At the r2SCAN+rVV10 level, scandium(III) telluride (Sc2Te3) (space group R-3c) shows a mean net atomic charge of Sc from Bader analysis of 1.69 e and a mean net atomic charge of Te from Bader analysis of -1.13 e.
At the DFT-r2SCAN level, MgFe2Rh3 (space group P4/mmm) shows a mean net atomic charge of Mg from Bader analysis of 1.58 e, a mean net atomic charge of Fe from Bader analysis of 0.70 e and a mean net atomic charge of Rh from Bader analysis of -0.99 e.